Relaxed structures from a DFT study of interstitial O near the interface of Al2O3 on As-terminated In0.5Ga0.5As(001)

They can include metastable forms and reference structures, such as a clean host or a free molecule. Learned potentials proposed many of the starting structures, and made any amorphous part.

A periodic cell (Al58As56Ga24H4In24O82, charge +2), relaxed in r2SCAN:
248
Lattice="11.849 0 0 0 11.7451 0 -0.5169 -0.4714 31.2563" pbc="T T T"
As 7.942 2.089 0.225
As 4.113 4.721 0.185
As 0.588 6.537 0.243
As 8.287 7.78 0.202
As 0.924 0.725 0.28
As 10.618 4.833 0.312
H 5.197 5.77 0.379
As 9.697 9.794 0.599
As 3.742 9.523 0.929
In 6.206 8.88 1.413
In -0.026 2.833 1.544
In 5.695 2.993 1.605
Ga 8.574 0.094 1.726
Ga 2.46 5.784 1.675
Ga 9.08 5.964 1.841
In 11.734 8.604 1.792
Ga 2.562 11.635 1.842
As 3.869 7.631 2.651
As 4.14 1.414 3.049
As 7.379 4.492 3.002
As 10.073 1.527 3.084
As 1.421 4.246 3.243
As 7.354 10.302 3.249
As 1.255 10.217 3.331
As 10.175 7.354 3.474
Ga 2.856 2.872 4.631
Ga 8.672 2.941 4.575
Ga 2.724 8.788 4.639
In 5.669 -0.002 4.655
In 11.53 0.061 4.694
In 5.893 5.829 4.668
In 11.725 5.723 4.771
Ga 8.751 8.861 4.752
As 4.17 4.421 6.049
As 1.446 1.436 6.086
As 7.32 1.467 6.06
As 10.017 4.323 6.14
As 1.461 7.281 6.13
As 7.325 7.401 6.143
As 4.113 10.231 6.1
As 10.064 10.297 6.217
Ga 2.763 -0.045 7.587
Ga 8.659 0.012 7.606
In 5.761 2.93 7.584
In 11.683 2.881 7.594
Ga 2.801 5.842 7.595
Ga 8.682 5.842 7.597
In 5.704 8.822 7.647
In 11.694 8.761 7.613
As 4.145 1.437 9.03
As 10.073 1.417 9.037
As 1.417 4.388 9.036
As 7.326 4.394 9.07
As 4.139 7.284 9.057
As 10.045 7.309 9.054
As 1.423 10.246 9.069
As 7.327 10.286 9.08
In 11.642 -0.057 10.54
Ga 2.778 2.908 10.501
Ga 8.727 2.895 10.48
In 11.621 5.809 10.536
Ga 2.768 8.736 10.52
In 5.732 -0.014 10.581
In 5.7 5.832 10.569
Ga 8.689 8.794 10.554
As 1.38 1.47 11.946
As 7.385 1.483 11.976
As 4.125 4.328 12.024
As 10.074 4.275 11.998
As 1.356 7.299 11.973
As 7.304 7.308 11.991
As 4.166 10.153 11.967
As 10.083 10.234 12.04
Ga 2.795 -0.036 13.279
Ga 2.666 5.78 13.422
Ga 8.662 5.766 13.366
Ga 8.73 0.028 13.469
In 5.833 2.934 13.507
In -0.172 8.753 13.545
In -0.182 2.847 13.565
In 5.738 8.73 13.577
As 4.172 1.357 14.71
As 9.971 7.171 14.832
As 3.99 7.195 14.893
As 7.385 10.331 14.893
As 1.464 10.377 14.863
As 1.343 4.373 15.043
As 7.337 4.484 15.033
As 10.09 1.415 15.122
Ga 2.797 2.75 16.236
Ga 8.679 8.723 16.274
Ga 2.837 8.898 16.291
In 5.557 -0.134 16.364
Ga 8.663 2.979 16.508
In 5.492 5.763 16.521
In 11.473 5.799 16.497
In 11.443 11.308 16.495
As 0.71 7.976 17.489
As 6.543 7.967 17.524
H 8.367 0.342 17.719
As 4.558 3.6 17.693
As 2.64 0.873 17.825
As 7.269 1.392 17.767
As 10.493 9.334 17.914
As 4.672 9.625 17.851
O 0.95 -0.046 18.099
As 10.005 4.47 18.262
H 1.029 7.72 18.947
Al 3.035 3.925 19.472
O 9.568 -0.288 19.719
Al 1.23 0.613 19.731
O 1.407 4.623 19.766
O 6.876 5.863 19.838
O -0.068 1.852 19.879
Al -0.121 3.652 19.869
Al 6.909 7.799 19.93
Al 8.632 5.667 19.988
Al 7.405 1.716 20.209
O 6.923 9.568 20.214
O 4.53 0.291 20.369
O 8.768 7.445 20.401
Al 10.322 1.017 20.491
O 9.082 2.308 20.51
O 3.82 5.211 20.537
Al 8.316 10.623 20.522
O 6.04 2.763 20.731
Al 5.625 10.767 20.684
O 2.885 2.675 20.792
Al 4.467 1.882 20.863
Al 5.473 5.712 20.894
O 7.123 0.127 20.973
Al 2.127 5.803 21.066
O 5.46 7.476 21.132
O 1.008 11.398 21.141
O 2.601 7.479 21.481
O 11.177 3.738 21.605
O 8.752 4.907 21.615
O 0.369 6.303 21.655
Al 9.82 8.19 21.679
O -0.335 8.778 21.903
O 9.131 9.834 21.883
Al 9.322 3.262 22.022
Al 4.13 8.248 22.059
O 4.712 9.969 22.056
O 10.477 0.717 22.268
O 6.236 5.075 22.429
Al 0.616 10.282 22.367
Al 6.169 3.276 22.494
O 2.022 4.739 22.546
Al 1.046 7.747 22.489
O 4.462 2.53 22.621
O 7.776 2.488 22.646
Al 2.73 3.139 22.624
Al 0.216 4.88 22.659
Al 7.915 5.836 22.934
O 9.238 7.116 22.992
O 1.88 9.32 23.12
Al 9.735 10.845 23.198
Al 11.427 1.824 23.304
O 1.261 2.39 23.28
Al 4.777 10.897 23.617
O 10.082 2.938 23.68
O 5.9 0.641 23.829
O 4.082 7.658 23.776
O 11.399 10.696 23.811
O 8.461 -0.032 24.01
Al 7.469 1.43 24.032
O 3.52 0.428 24.151
O 1.199 7.207 24.211
O -0.395 5.072 24.349
O 7.081 6.982 24.289
Al 4.625 1.866 24.441
O 6.149 3.076 24.37
O 8.313 4.796 24.395
O 6.105 9.886 24.392
O 3.229 3.227 24.649
Al 8.793 7.666 24.627
Al 2.555 8.489 24.625
O 9.034 9.384 24.566
Al 5.389 7.143 24.834
Al 9.948 4.228 24.898
O 3.749 9.896 24.912
Al 7.683 10.397 24.944
O -0.005 1.363 24.987
Al 6.682 4.588 25.123
Al 1.563 2.356 25.177
O 5.114 5.427 25.299
Al -0.108 -0.322 25.38
Al 0.82 5.916 25.418
Al 2.994 -0.367 25.704
O 7.936 1.603 25.816
Al 3.612 4.541 25.812
O 9.629 6.899 25.916
O 2.504 5.845 26.007
Al 5.298 9.8 26.027
O 1.337 10.665 25.983
O 1.016 3.665 26.233
O 2.438 1.241 26.3
O 4.95 1.838 26.278
O 5.332 8.045 26.387
O 2.227 8.362 26.407
O 10.383 0.006 26.514
O 9.875 3.401 26.455
Al 9.555 1.615 26.603
O 7.071 10.289 26.598
Al 6.567 2.258 26.726
O 6.816 4.025 26.768
O 4.332 10.98 26.993
O 0.29 6.56 27.094
Al 10.544 7.54 27.225
O 11.175 9.192 27.306
Al 1.158 9.484 27.408
Al 3.531 1.935 27.524
O 3.556 3.752 27.452
Al 2.234 6.902 27.521
Al 1.14 3.553 27.982
Al 10.67 10.783 28.006
Al 5.243 7.549 28.105
Al 7.696 9.988 28.23
Al 9.715 3.658 28.297
O 3.886 6.447 28.299
O 8.382 8.416 28.273
O 6.901 1.919 28.396
O 9.402 1.882 28.388
Al 6.771 4.755 28.363
O 6.614 6.498 28.465
O 0.52 11.028 28.462
O 1.869 2.033 28.649
O -0.467 4.075 28.63
O 1.766 5.18 28.683
Al 4.75 11.116 28.738
O 9.069 11.065 28.711
O 8.476 4.845 28.756
O 10.272 6.731 28.786
O 1.802 8.342 28.764
O 4.44 1.236 28.933
O 4.711 9.027 28.946
Al 3.647 4.788 28.962
Al -0.029 5.786 28.995
Al 8.431 6.81 29.012
O 6.552 11.078 29.073
Al 8.037 0.765 29.193
O 5.444 4.003 29.239
Al 1.598 0.379 29.424
O 3.022 10.905 29.446
Al 5.687 2.256 29.664
Al 3.076 9.12 29.708
H 9.576 9.516 30.419

A periodic cell (Al58As56Ga24H4In24O82, charge +2), relaxed in r2SCAN:
248
Lattice="11.849 0 0 0 11.7451 0 -0.5169 -0.4714 31.2563" pbc="T T T"
As 0.921 0.728 0.242
As 7.964 2.065 0.246
As 4.16 4.739 0.242
As 8.127 7.757 0.267
As 10.686 4.894 0.436
H 5.273 5.763 0.406
As 0.711 6.556 0.53
As 9.615 9.716 0.647
As 3.476 9.364 0.655
In -0.021 2.783 1.558
In 5.811 8.752 1.559
Ga 2.664 11.489 1.613
In 5.747 2.966 1.704
Ga 8.546 0.026 1.76
Ga 2.651 5.758 1.933
Ga 9.025 5.981 1.884
In 11.709 8.659 1.91
As 4.122 1.333 3.029
As 10.108 1.423 3.12
As 7.415 4.447 3.131
As 4.212 7.236 3.208
As 7.272 10.202 3.222
As 1.436 4.146 3.306
As 1.42 10.173 3.335
As 10.155 7.329 3.539
In 5.683 -0.044 4.647
Ga 8.719 2.867 4.588
Ga 2.868 2.765 4.68
In 5.745 5.76 4.704
Ga 2.836 8.681 4.696
In 11.615 11.673 4.683
In 11.743 5.68 4.779
Ga 8.673 8.8 4.782
As 7.349 1.401 6.097
As 1.439 1.359 6.153
As 4.188 4.247 6.174
As 10.046 4.276 6.178
As 1.476 7.221 6.182
As 7.31 7.274 6.184
As 4.157 10.199 6.168
As 10.06 10.236 6.219
Ga 2.793 -0.091 7.615
Ga 8.699 -0.033 7.618
In 5.789 2.821 7.64
In 11.688 2.835 7.626
Ga 2.817 5.74 7.604
Ga 8.701 5.804 7.607
In 11.69 8.707 7.605
In 5.747 8.749 7.665
As 4.176 1.363 9.12
As 10.066 1.395 9.114
As 1.435 4.323 9.108
As 7.349 4.338 9.103
As 4.15 7.211 9.081
As 10.069 7.264 9.096
As 1.427 10.206 9.077
As 7.364 10.239 9.115
In -0.155 -0.068 10.546
Ga 2.808 2.853 10.54
Ga 8.704 2.878 10.548
Ga 2.789 8.706 10.475
In 5.796 -0.057 10.615
In 5.729 5.77 10.574
In 11.645 5.773 10.551
Ga 8.732 8.769 10.561
As 1.45 1.407 12.034
As 1.355 7.342 11.971
As 7.334 7.273 11.994
As 4.219 10.081 11.961
As 7.352 1.484 12.114
As 4.153 4.28 12.094
As 10.089 4.264 12.053
As 10.113 10.256 12.064
Ga 2.839 -0.182 13.29
Ga 2.771 5.899 13.324
Ga 8.667 5.764 13.392
Ga 8.821 0.067 13.51
In -0.166 2.801 13.563
In 5.83 8.732 13.562
In -0.181 8.77 13.562
In 5.747 2.891 13.69
As 1.142 4.722 14.821
As 4.22 1.031 14.91
As 4.069 7.229 14.881
As 9.898 7.286 14.861
As 1.518 10.319 14.934
As 7.505 10.322 14.902
As 7.394 4.436 15.076
As 10.209 1.422 15.251
Ga 2.935 8.86 16.33
In 5.593 5.808 16.446
Ga 8.804 8.861 16.365
In 11.356 5.971 16.509
In 5.82 11.475 16.489
Ga 2.577 1.444 16.629
Ga 8.748 2.993 16.572
In -0.106 11.456 16.686
As 1.858 3.7 16.87
As 4.319 3.61 17.386
As 6.64 7.982 17.532
As 0.821 7.989 17.555
H 8.445 0.453 17.867
As 7.317 1.464 17.863
As 4.738 9.554 17.931
O 1.74 0.492 18.022
As 10.713 9.466 18.049
As 10.014 4.532 18.271
H 1.116 7.645 18.999
Al 2.996 3.959 19.346
O 9.623 -0.262 19.729
Al 1.56 0.923 19.746
O 0.014 1.909 19.77
Al -0.114 3.703 19.847
O 1.422 4.645 19.85
O 6.876 5.871 19.801
Al 6.932 7.825 19.93
Al 8.629 5.688 19.978
O 2.783 2.309 20.113
O 6.969 9.597 20.193
O 4.531 0.261 20.265
Al 7.448 1.766 20.344
O 8.78 7.459 20.385
Al 10.443 1.042 20.461
O 9.16 2.326 20.495
O 3.832 5.112 20.505
Al 8.355 10.661 20.525
O 5.966 2.749 20.674
Al 5.659 10.782 20.662
Al 4.389 1.86 20.752
Al 5.467 5.728 20.849
O 1.141 -0.22 21.006
O 7.142 0.14 20.987
Al 2.153 5.805 21.068
O 5.455 7.496 21.073
O 2.649 7.482 21.403
O 11.188 3.781 21.589
O 8.75 4.94 21.602
O 0.382 6.37 21.606
Al 9.866 8.208 21.643
O -0.292 8.874 21.781
O 9.152 9.836 21.864
Al 9.339 3.3 21.998
Al 4.145 8.296 22.019
O 4.755 10.005 22.034
O 10.578 0.775 22.231
Al 0.673 10.406 22.241
O 4.243 2.655 22.416
Al 6.07 3.305 22.423
O 6.215 5.099 22.37
Al 1.085 7.849 22.367
O 7.725 2.511 22.521
O 1.995 4.781 22.56
Al 0.173 4.971 22.625
Al 7.902 5.879 22.918
Al 2.712 3.293 23.029
O 9.29 7.138 22.975
O 1.947 9.408 22.973
Al 9.741 10.772 23.232
Al 11.398 1.871 23.348
O 1.243 2.432 23.407
Al 4.787 10.954 23.592
O 5.866 0.749 23.682
O 10.046 2.995 23.672
O 4.099 7.694 23.718
O 11.441 10.716 23.744
O 8.479 0.007 23.957
Al 7.464 1.458 23.951
O 1.217 7.326 24.076
O 3.533 0.49 24.152
O 7.084 7.07 24.185
O 6.064 3.127 24.256
O 11.441 5.147 24.314
O 8.269 4.826 24.374
O 6.147 10.033 24.389
Al 4.64 1.884 24.506
O 9.071 9.431 24.515
Al 8.808 7.701 24.608
Al 2.57 8.571 24.553
O 3.279 3.284 24.724
Al 5.398 7.168 24.784
O 3.772 9.939 24.849
Al 9.93 4.306 24.907
O -0.103 1.36 25.03
Al 7.736 10.454 24.974
Al 6.652 4.566 25.112
Al 1.451 2.309 25.316
O 5.122 5.465 25.285
Al 0.795 6.114 25.305
Al -0.154 -0.355 25.363
Al 3.019 -0.346 25.699
O 7.893 1.637 25.756
Al 3.619 4.622 25.891
O 2.439 5.856 25.934
O 9.575 6.925 25.93
O 1.343 10.696 25.911
Al 5.341 9.823 26.006
O 2.458 1.249 26.325
O 4.964 1.908 26.293
O 0.945 3.612 26.311
O 5.348 8.066 26.318
O 2.237 8.402 26.316
O 10.282 -0.044 26.445
O 9.844 3.432 26.432
Al 9.543 1.623 26.556
O 7.137 10.23 26.605
Al 6.581 2.261 26.787
O 6.805 4.03 26.754
O 0.282 6.693 26.895
O 4.42 11.066 26.893
Al 10.562 7.511 27.253
O 11.141 9.207 27.256
Al 1.132 9.512 27.34
O 3.523 3.817 27.493
Al 2.122 6.942 27.485
Al 3.499 1.997 27.584
Al 1.085 3.615 28.04
Al 10.624 10.78 27.978
Al 5.202 7.575 28.051
O 3.829 6.474 28.226
O 9.393 1.873 28.33
Al 9.687 3.656 28.285
O 8.43 8.403 28.339
Al 7.708 9.963 28.271
O 6.921 1.963 28.445
Al 6.752 4.797 28.355
O 6.586 6.535 28.434
O 0.464 11.096 28.361
O 1.864 2.093 28.656
O 11.332 4.051 28.728
O 1.664 5.257 28.729
O 1.768 8.405 28.662
O 9.063 11.061 28.735
Al 4.757 11.167 28.666
O 8.461 4.857 28.761
O 10.336 6.705 28.842
O 4.696 9.109 28.791
O 4.47 1.288 28.925
Al 3.613 4.86 29.013
O 6.557 11.11 29.027
Al 8.44 6.812 29.107
Al 8.021 0.75 29.22
O 5.434 4.044 29.236
O 2.97 10.997 29.183
Al 1.546 0.412 29.363
Al -0.117 5.68 29.409
Al 3.05 9.236 29.591
Al 5.691 2.306 29.719
H 9.537 9.439 30.477

A periodic cell (Al58As56Ga24H4In24O82, charge +1, net moment 1 μB), relaxed in r2SCAN:
248
Lattice="11.849 0 0 0 11.7451 0 -0.5169 -0.4714 31.2563" pbc="T T T"
As 0.915 0.732 0.219
As 4.145 4.72 0.228
As 7.961 2.07 0.258
As 8.108 7.744 0.255
As 10.636 4.843 0.414
H 5.257 5.738 0.436
As 0.661 6.507 0.514
As 3.45 9.351 0.647
As 9.588 9.703 0.651
In 11.791 2.756 1.559
In 5.777 8.727 1.559
Ga 2.631 11.47 1.608
In 5.712 2.937 1.697
Ga 8.514 0.007 1.757
Ga 2.612 5.724 1.913
Ga 8.99 5.949 1.865
In 11.676 8.616 1.897
As 4.08 1.31 3.021
As 10.068 1.398 3.115
As 7.37 4.425 3.118
As 4.165 7.204 3.192
As 7.23 10.184 3.213
As 1.395 4.123 3.296
As 1.375 10.143 3.314
As 10.111 7.297 3.525
Ga 8.668 2.841 4.578
In 5.629 11.67 4.644
Ga 2.816 2.735 4.674
In 5.69 5.725 4.691
Ga 2.784 8.649 4.681
In 11.562 11.632 4.668
In 11.693 5.647 4.774
Ga 8.623 8.767 4.768
As 1.374 1.324 6.131
As 7.292 1.376 6.081
As 4.131 4.218 6.16
As 9.988 4.246 6.165
As 1.42 7.195 6.167
As 7.248 7.247 6.162
As 4.094 10.167 6.153
As 10.002 10.205 6.203
Ga 8.633 -0.067 7.603
In 5.723 2.786 7.633
In 11.616 2.789 7.615
Ga 2.754 5.708 7.593
Ga 8.631 5.773 7.59
In 11.626 8.674 7.595
Ga 2.717 11.618 7.602
In 5.677 8.709 7.652
As 4.085 1.337 9.086
As 9.989 1.359 9.104
As 1.364 4.282 9.075
As 7.274 4.316 9.083
As 4.081 7.176 9.07
As 9.994 7.234 9.068
As 1.354 10.169 9.068
As 7.288 10.208 9.085
In 11.612 -0.109 10.543
Ga 2.723 2.819 10.533
Ga 8.616 2.848 10.536
In 11.564 5.728 10.514
Ga 2.713 8.665 10.476
Ga 8.645 8.73 10.537
In 5.695 -0.095 10.57
In 5.647 5.728 10.579
As 1.281 7.264 11.942
As 4.145 10.052 11.936
As 1.375 1.363 12.013
As 10.011 4.239 12.023
As 7.25 7.241 11.979
As 10.006 10.213 12.032
As 7.196 1.478 12.055
As 4.066 4.24 12.089
Ga 2.795 11.542 13.296
Ga 8.641 0.036 13.412
Ga 8.572 5.715 13.377
Ga 2.679 5.839 13.351
In 11.608 2.774 13.532
In 11.552 8.678 13.502
In 5.73 8.693 13.551
In 5.597 2.813 13.731
As 9.805 7.224 14.846
As 1.436 10.197 14.814
As 1.106 4.614 14.88
As 3.987 7.194 14.884
As 7.367 10.316 14.868
As 3.975 1.078 15.001
As 9.989 1.406 15.064
As 7.261 4.427 15.06
Ga 2.849 8.841 16.324
Ga 8.706 8.855 16.303
In -0.262 -0.239 16.399
In 5.649 11.484 16.445
Ga 8.645 2.974 16.505
In 5.487 5.802 16.508
In 11.317 5.939 16.489
Ga 2.1 1.202 16.718
As 1.879 3.622 16.944
As 4.308 3.577 17.389
As 0.713 8.015 17.511
As 6.569 7.987 17.529
H 8.399 0.391 17.783
As 7.277 1.408 17.82
As 10.626 9.547 17.89
As 4.656 9.554 17.939
As 10.019 4.486 18.264
O 2.213 0.44 18.366
H 0.963 7.704 18.972
Al 3.052 3.972 19.393
O 9.671 -0.23 19.717
O 0.108 1.91 19.813
Al -0.047 3.708 19.828
O 6.936 5.894 19.817
Al 1.697 0.95 19.919
O 1.474 4.684 19.861
Al 6.975 7.844 19.916
Al 8.689 5.704 19.979
O 7.011 9.62 20.179
Al 7.504 1.76 20.271
O 2.843 2.416 20.345
O 4.595 0.306 20.362
O 8.837 7.484 20.383
Al 10.503 1.059 20.453
O 9.203 2.334 20.496
O 3.895 5.144 20.533
Al 8.411 10.675 20.502
O 6.066 2.781 20.696
Al 5.719 10.81 20.688
Al 4.485 1.91 20.81
Al 5.531 5.75 20.867
O 7.211 0.16 20.988
Al 2.205 5.835 21.077
O 5.514 7.516 21.091
O 1.217 -0.141 21.196
O 2.697 7.511 21.42
O 11.242 3.793 21.576
O 8.816 4.958 21.609
O 0.431 6.389 21.626
Al 9.913 8.237 21.652
O -0.24 8.895 21.812
O 9.202 9.868 21.859
Al 9.399 3.311 21.997
Al 4.201 8.311 22.029
O 4.814 10.015 22.051
O 10.593 0.769 22.24
Al 0.726 10.414 22.322
Al 6.18 3.332 22.449
O 6.289 5.126 22.392
Al 1.133 7.858 22.392
O 4.372 2.678 22.492
O 7.813 2.546 22.579
O 2.058 4.806 22.567
Al 0.232 4.972 22.623
Al 7.974 5.894 22.926
Al 2.778 3.298 22.975
O 9.336 7.165 22.98
O 1.998 9.408 23.019
Al 9.795 10.847 23.2
Al -0.38 1.868 23.33
O 1.302 2.457 23.378
Al 4.842 10.976 23.598
O 5.932 0.763 23.712
O 10.129 3.003 23.669
O 4.155 7.71 23.732
O -0.376 10.731 23.781
O 8.534 0.035 23.983
Al 7.523 1.485 23.983
O 1.273 7.327 24.099
O 3.588 0.513 24.152
O 7.141 7.073 24.213
O 6.146 3.15 24.291
O -0.353 5.158 24.316
O 8.346 4.846 24.387
O 6.198 10.039 24.391
Al 4.696 1.92 24.482
O 9.116 9.451 24.514
Al 8.859 7.728 24.613
Al 2.63 8.577 24.569
O 3.307 3.306 24.711
Al 5.453 7.188 24.797
Al 9.998 4.297 24.904
O 3.825 9.962 24.86
O -0.016 1.377 25.013
Al 7.787 10.47 24.97
Al 6.722 4.606 25.122
Al 1.525 2.348 25.288
O 5.174 5.484 25.292
Al 0.851 6.107 25.316
Al -0.1 -0.322 25.383
Al 3.068 -0.318 25.696
O 7.941 1.656 25.788
Al 3.669 4.636 25.879
O 2.5 5.879 25.949
O 9.62 6.962 25.942
O 1.395 10.719 25.923
Al 5.388 9.85 26.008
O 2.502 1.276 26.321
O 5 1.942 26.287
O 0.997 3.645 26.296
O 5.393 8.093 26.329
O 2.292 8.425 26.331
O 9.899 3.446 26.446
O 10.348 0.006 26.472
Al 9.577 1.649 26.59
O 7.182 10.264 26.605
Al 6.615 2.296 26.787
O 6.855 4.062 26.765
O 0.333 6.706 26.905
O 4.465 11.092 26.9
Al 10.618 7.539 27.247
O 11.187 9.236 27.262
Al 1.18 9.537 27.343
O 3.567 3.841 27.491
Al 2.178 6.966 27.488
Al 3.544 2.021 27.573
Al 1.133 3.64 28.028
Al 10.672 10.808 27.993
Al 5.247 7.605 28.06
O 3.877 6.504 28.244
Al 9.73 3.688 28.303
Al 7.746 10 28.272
O 9.427 1.909 28.362
O 6.952 1.997 28.449
Al 6.794 4.824 28.361
O 6.628 6.561 28.427
O 8.454 8.44 28.359
O 0.515 11.115 28.367
O 1.901 2.119 28.652
O -0.468 4.087 28.719
O 1.714 5.286 28.721
O 1.806 8.427 28.667
O 9.103 11.095 28.739
Al 4.795 11.194 28.67
O 8.503 4.893 28.76
O 10.376 6.741 28.836
O 4.736 9.136 28.805
O 4.505 1.317 28.923
Al 3.659 4.882 29.011
O 6.594 11.143 29.029
Al 8.476 6.84 29.1
Al 8.052 0.783 29.229
O 5.471 4.079 29.247
O 3.014 11.025 29.199
Al 1.586 0.441 29.365
Al -0.059 5.723 29.369
Al 3.086 9.26 29.597
Al 5.72 2.335 29.722
H 9.505 9.442 30.483

A periodic cell (Al58As56Ga24H4In24O82), relaxed in r2SCAN:
248
Lattice="11.849 0 0 0 11.7451 0 -0.5169 -0.4714 31.2563" pbc="T T T"
As 0.916 0.725 0.224
As 7.954 2.101 0.236
As 4.138 4.707 0.195
As 8.114 7.748 0.255
As 10.627 4.812 0.397
H 5.243 5.727 0.419
As 0.651 6.478 0.503
As 3.456 9.334 0.635
As 9.597 9.707 0.641
In 11.786 2.74 1.564
In 5.78 8.712 1.557
Ga 2.63 11.446 1.606
Ga 8.512 0.003 1.74
In 5.712 2.916 1.671
Ga 2.609 5.694 1.897
Ga 8.99 5.923 1.852
In 11.678 8.588 1.883
As 4.09 1.284 3.002
As 10.068 1.371 3.11
As 7.367 4.399 3.104
As 4.17 7.169 3.176
As 7.243 10.162 3.203
As 1.405 4.093 3.293
As 1.377 10.108 3.303
As 10.116 7.266 3.51
Ga 8.665 2.81 4.568
In 5.633 11.639 4.632
Ga 2.828 2.693 4.667
In 5.691 5.687 4.685
Ga 2.788 8.609 4.667
In 11.562 11.589 4.661
In 11.698 5.617 4.766
Ga 8.629 8.726 4.761
As 1.4 1.259 6.114
As 7.302 1.333 6.068
As 10.001 4.199 6.147
As 4.106 10.119 6.13
As 4.148 4.168 6.156
As 1.434 7.152 6.157
As 7.263 7.197 6.151
As 10.017 10.149 6.197
In 5.74 2.731 7.638
In 11.646 2.735 7.581
Ga 2.768 5.66 7.587
Ga 8.646 5.715 7.586
In 11.641 8.618 7.605
In 5.688 8.661 7.633
Ga 2.733 11.545 7.606
Ga 8.642 11.623 7.587
As 1.382 4.22 9.046
As 4.114 1.256 9.079
As 10.03 1.292 9.055
As 7.304 4.252 9.083
As 4.105 7.13 9.055
As 10.015 7.16 9.067
As 1.385 10.083 9.085
As 7.305 10.142 9.065
Ga 2.747 2.752 10.503
Ga 8.685 2.773 10.504
In 11.59 5.646 10.517
Ga 2.737 8.566 10.523
Ga 8.655 8.659 10.527
In 11.623 11.564 10.527
In 5.669 5.684 10.563
In 5.718 11.56 10.58
As 1.356 1.333 11.965
As 7.309 1.365 11.997
As 4.091 4.177 12.034
As 10.045 4.152 12.028
As 1.338 7.1 11.972
As 7.273 7.176 11.985
As 4.156 9.99 11.97
As 10.035 10.114 12.005
Ga 2.761 11.53 13.263
Ga 8.704 -0.074 13.428
Ga 8.619 5.65 13.374
In 11.605 8.574 13.443
Ga 2.642 5.602 13.456
In -0.189 2.741 13.581
In 5.733 2.778 13.559
In 5.715 8.574 13.583
As 1.383 10.166 14.73
As 4.075 1.173 14.801
As 9.933 7.073 14.834
As 3.978 7.031 14.913
As 7.39 10.209 14.855
As 7.277 4.363 15.036
As 10.054 1.299 15.079
As 1.369 4.184 15.13
Ga 2.82 8.809 16.21
Ga 8.741 8.7 16.276
In 5.613 11.472 16.34
Ga 8.657 2.878 16.443
In 11.509 5.737 16.438
Ga 2.709 2.433 16.458
In -0.226 11.409 16.487
In 5.488 5.652 16.579
As 0.728 7.927 17.454
As 6.551 7.92 17.493
As 2.122 0.21 17.567
H 8.393 0.293 17.722
As 7.282 1.325 17.761
As 4.523 3.421 17.773
As 4.62 9.537 17.811
As 10.593 9.387 17.875
As 9.988 4.477 18.21
H 1.048 7.637 18.908
O 1.9 0.006 19.336
Al 3.027 4.016 19.448
O 9.628 -0.258 19.637
Al -0.152 3.782 19.841
O 1.427 4.703 19.766
O 6.911 5.921 19.819
Al 6.945 7.867 19.889
O 0.021 1.96 19.992
Al 8.667 5.714 19.955
O 6.946 9.654 20.131
Al 7.477 1.766 20.189
O 4.636 0.435 20.325
Al 10.358 1.054 20.42
O 8.808 7.498 20.382
Al 1.548 1.151 20.513
O 9.147 2.356 20.485
O 3.866 5.252 20.488
Al 8.369 10.671 20.458
Al 4.543 2.051 20.737
O 2.763 2.549 20.677
O 6.155 2.854 20.714
Al 5.694 10.884 20.667
Al 5.518 5.789 20.878
O 7.212 0.185 20.974
Al 2.173 5.935 21.033
O 5.499 7.557 21.103
O 2.652 7.622 21.385
O 11.183 3.91 21.54
O 8.793 4.934 21.562
O 0.453 6.361 21.689
Al 9.849 8.261 21.669
O -0.289 8.952 21.843
O 9.112 9.873 21.849
O 1.033 0.388 22.038
Al 9.422 3.303 22.019
Al 4.176 8.373 22.006
O 4.764 10.096 22.021
O 10.393 0.658 22.193
O 6.299 5.162 22.397
Al 1.091 7.893 22.39
O 4.467 2.733 22.497
Al 6.246 3.361 22.477
O 2.228 4.945 22.523
Al 0.608 10.469 22.534
O 7.856 2.566 22.656
Al 0.379 4.825 22.675
Al 2.818 3.35 22.812
Al 8.015 5.836 22.896
O 9.23 7.189 22.988
O 1.947 9.481 23.027
Al -0.197 1.667 23.101
O 1.161 2.873 23.246
Al 9.684 10.899 23.171
O 10.268 2.871 23.616
Al 4.808 11.041 23.59
O 4.114 7.776 23.715
O 5.923 0.805 23.76
O 11.292 10.662 23.892
Al 7.52 1.516 24.036
O 8.468 0.029 24.06
O 3.561 0.595 24.13
O 1.224 7.428 24.118
O 6.169 3.236 24.328
O 8.449 4.79 24.328
O -0.331 5.174 24.315
O 7.084 6.853 24.386
O 6.124 10.038 24.371
Al 4.692 2.002 24.458
O 8.977 9.393 24.515
O 3.242 3.316 24.644
Al 2.59 8.645 24.575
Al 8.791 7.679 24.662
O 0.285 1.252 24.758
Al 10.086 4.176 24.828
Al 5.353 7.183 24.813
O 3.773 10.035 24.847
Al 7.704 10.445 24.97
Al 6.748 4.792 25.066
Al 1.564 2.423 25.211
O 5.07 5.49 25.28
Al 0.783 6.2 25.312
Al -0.092 -0.293 25.392
Al 3.035 -0.239 25.683
O 7.915 1.71 25.825
Al 3.59 4.649 25.836
O 2.421 5.896 25.941
O 1.393 10.732 25.931
O 9.587 7.008 26.004
Al 5.316 9.882 25.997
O 2.487 1.336 26.323
O 4.967 2.042 26.276
O 0.942 3.615 26.287
O 5.32 8.124 26.316
O 2.3 8.456 26.341
O 9.912 3.459 26.437
O 10.437 0.187 26.491
Al 9.516 1.715 26.641
O 7.102 10.268 26.606
Al 6.582 2.445 26.739
O 6.872 4.204 26.719
O 0.3 6.793 26.921
O 4.429 11.151 26.89
Al 10.582 7.628 27.278
O 11.164 9.327 27.253
Al 1.173 9.575 27.348
O 3.5 3.886 27.472
Al 2.154 6.999 27.483
Al 3.524 2.069 27.563
Al 1.119 3.668 28.008
Al 10.681 10.907 27.991
Al 5.217 7.658 28.052
O 3.854 6.552 28.238
Al 9.718 3.763 28.297
Al 6.785 4.917 28.329
Al 7.727 10.056 28.254
O 9.385 1.994 28.402
O 6.915 2.094 28.406
O 6.619 6.651 28.423
O 8.475 8.511 28.372
O 0.526 11.163 28.381
O 1.886 2.162 28.672
O 11.371 4.148 28.701
O 1.696 5.339 28.7
O 1.793 8.476 28.674
O 9.077 11.182 28.667
Al 4.782 11.258 28.655
O 8.493 4.972 28.751
O 4.728 9.194 28.793
O 4.489 1.376 28.914
O 10.374 6.813 28.867
Al 3.639 4.926 28.984
O 6.582 11.214 29.011
Al 8.473 6.904 29.104
Al 8.004 0.859 29.193
O 5.45 4.16 29.197
O 3.02 11.075 29.225
Al -0.058 5.779 29.347
Al 1.591 0.487 29.379
Al 3.083 9.306 29.597
Al 5.698 2.417 29.692
H 9.506 9.447 30.469
